DFT results

* monoclinic Rh-Co-Ni compound Rh₈CoNi (P2/m): AM05 (remark: doubtful: it includes the strain energy of another functional's geometry) ΔH_mix relative to Rh₄Co (R-3m) and Rh₄Ni (R-3m) -0.029 meV atom⁻¹